{"compound": "Rh3NiGa2", "space_group": "P4/mmm", "method": "PET-OMat-S (machine-learned potential)", "bulk modulus [GPa]": 190}
{"compound": "Hf3ZrO (hafnium zirconium oxide)", "space_group": "Pm-3m", "method": "GGA-PBEsol", "bulk modulus [GPa]": 146}
{"compound": "intermetallic W2Mo8Cr", "space_group": "C2/m", "method": "GGA-PBEsol", "bulk modulus [GPa]": 285}
{"compound": "Zr2Ir3Ni3", "space_group": "Pmmm", "method": "HSE", "bulk modulus [GPa]": 236}
{"compound": "intermetallic Ti3IrCo2", "space_group": "P4/mmm", "method": "MACE-MPA-0 (machine-learned potential)", "remark": "doubtful: it relaxed to a cell whose proportions differ from the given one's by over 8%", "bulk modulus [GPa]": 172}
{"compound": "Na2FeBr4 (sodium iron bromide)", "space_group": "Cmmm", "method": "GGA-PBEsol", "bulk modulus [GPa]": 17}
{"compound": "Sc2FeCo3", "space_group": "P63/mmc", "method": "r²SCAN", "remark": "doubtful", "bulk modulus [GPa]": 134}
{"compound": "intermetallic BaAg4Zn", "space_group": "P-6m2", "method": "GGA-PBEsol", "bulk modulus [GPa]": 70}
{"compound": "intermetallic Cr3Co", "space_group": "Cmcm", "method": "MEAM (force field)", "bulk modulus [GPa]": 160}
{"compound": "CoTeS", "space_group": "P3m1", "method": "rVV10", "bulk modulus [GPa]": 54}
{"compound": "NbCrMo4", "space_group": "P2/m", "method": "r²SCAN", "bulk modulus [GPa]": 249}
{"compound": "SnGe2Si2C", "space_group": "Cm", "method": "PET-OMAD-S (machine-learned potential)", "bulk modulus [GPa]": 91}
{"compound": "NiSiSe", "space_group": "Pca21", "method": "GGA-PBEsol", "bulk modulus [GPa]": 132}
{"compound": "Cs3AlGa2Bi3H3", "space_group": "R3", "method": "r²SCAN", "bulk modulus [GPa]": 24}
{"compound": "Ti3VAl2N2 (titanium vanadium aluminum nitride)", "space_group": "P3m1", "method": "GGA-PBEsol", "bulk modulus [GPa]": 170}
{"compound": "Sr4Au4BiSb (strontium gold bismuth antimonide)", "space_group": "P4/m", "method": "PET-MAD-S 1.6 (machine-learned potential)", "bulk modulus [GPa]": 44}
{"compound": "Sc2InN3", "space_group": "I4/mmm", "method": "HSE", "bulk modulus [GPa]": 207}
{"compound": "BaCaCdPAs", "space_group": "Cmc2_1", "method": "GGA-PBEsol", "bulk modulus [GPa]": 47}
{"compound": "Sc6BiSb3Te2", "space_group": "C2", "method": "MACE-MPA-0 (machine-learned potential)", "bulk modulus [GPa]": 62}
{"compound": "Cd2Hg2STe3", "space_group": "R3m", "method": "GGA-PBEsol", "bulk modulus [GPa]": 44}
{"compound": "GdY3Sc4O12 (gadolinium yttrium scandium oxide)", "space_group": "Pm", "method": "r²SCAN", "bulk modulus [GPa]": 178}
{"compound": "Mn3Co3Si2 (manganese cobalt silicide)", "space_group": "R3m", "method": "PET-OMat-S (machine-learned potential)", "bulk modulus [GPa]": 207}
{"compound": "intermetallic Ca3La4", "space_group": "I4/mmm", "method": "MACE-MPA-0 (machine-learned potential)", "bulk modulus [GPa]": 23}
{"compound": "Sc3CuAl2", "space_group": "P4/mmm", "method": "HSE", "bulk modulus [GPa]": 84}